According to rev-vdW-DF2, a bilayer of GaSe-type Ga2SSe (Se-Ga-Ga-S from the bottom) on PtSe2 in AbC CbbC stacking (sites lettered from the bottom, anions in capitals, strained to a common lattice) (remark: not checked against measurements; sensitive to the choice of valence shells) has an energy relative to AbC AccA stacking of 77.58 meV per unit cell and an interlayer spacing d (between the facing atomic planes) of 3.793 angstrom.
At the LDA level, an antiparallel GaSe-type InS/ZrSe<sub>2</sub> heterobilayer (InS on top) in AbC/BaaB stacking (stacking listed bottom to top, anions in uppercase, layers strained to a common in-plane lattice constant) (remark: not checked against measurements) shows an energy relative to AbC AccA stacking of 20.64 meV per unit cell, an interlayer spacing d (between the facing atomic planes) of 2.930 angstrom, an electrostatic potential jump from the vacuum below to the vacuum above of -97.2 mV, a rigid-layer shear mode frequency of 11.7 cm-1 and a rigid-layer breathing mode frequency of 28.9 cm-1.
According to r2SCAN+rVV10, a bilayer of GaSe-type GaInS2 (S-In-Ga-S from the bottom) on PtSe2 with its upper layer shifted 7/12 of the cell's long diagonal from AbC CbbC stacking (letters read from the bottom, capitals for anions, all layers strained to one lattice, AbC AccA stacking at 1/3) (remark: not checked against measurements) has an energy relative to AbC AccA stacking of 9.24 meV per unit cell, an interlayer spacing d (between the facing atomic planes) of 3.154 angstrom and an electrostatic potential jump from the vacuum below to the vacuum above of 440.2 mV.
At the HSE06-D3(BJ) on r2SCAN+rVV10 geometries level, a bilayer of GaSe-type Ga2SSe (Se-Ga-Ga-S from the bottom) on ZrS2 in AbC CbbC stacking (stacking listed bottom to top, anions in uppercase, layers strained to a common in-plane lattice constant) (remark: not checked against measurements; sensitive to the layer spacing, which this method didn't relax) shows an energy relative to AbC AccA stacking of 106.27 meV per unit cell.
At the r2SCAN+rVV10 level, an antiparallel bilayer of GaSe-type AlS on PtS2 with its upper layer shifted 7/12 of the cell's long diagonal from AbC CbbC stacking (sites lettered from the bottom, anions in capitals, strained to a common lattice, AbC AccA is at 1/3) (remark: not checked against measurements) shows an energy relative to AbC AccA stacking of 9.56 meV per unit cell, an interlayer spacing d (between the facing atomic planes) of 3.186 angstrom and an electrostatic potential jump from the vacuum below to the vacuum above of 142.4 mV.
According to r2SCAN+rVV10, an antiparallel bilayer of GaSe-type InS on SnSe2 with its upper layer shifted 5/12 of the cell's long diagonal from AbC CbbC stacking (sites lettered from the bottom, anions in capitals, strained to a common lattice, AbC AccA is at 1/3) (remark: not checked against measurements) has an energy relative to AbC AccA stacking of 9.56 meV per unit cell, an interlayer spacing d (between the facing atomic planes) of 3.174 angstrom and an electrostatic potential jump from the vacuum below to the vacuum above of 4.1 mV.
At the r2SCAN+rVV10 level, a bilayer of GaSe-type Ga2SSe (Se-Ga-Ga-S from the bottom) on SnS2 in AbC CbbC stacking (sites lettered from the bottom, anions in capitals, strained to a common lattice) (remark: not checked against measurements) shows an energy relative to AbC AccA stacking of 68.74 meV per unit cell, an interlayer spacing d (between the facing atomic planes) of 3.848 angstrom and an electrostatic potential jump from the vacuum below to the vacuum above of -207.0 mV.
According to rev-vdW-DF2, an antiparallel bilayer of GaSe-type AlSe on ZrS2 midway between AbC AccA and AbC BaaB stacking (stacking listed bottom to top, anions in uppercase, layers strained to a common in-plane lattice constant) (remark: not checked against measurements; sensitive to the choice of valence shells) has an energy relative to AbC AccA stacking of 19.68 meV per unit cell and an interlayer spacing d (between the facing atomic planes) of 3.207 angstrom.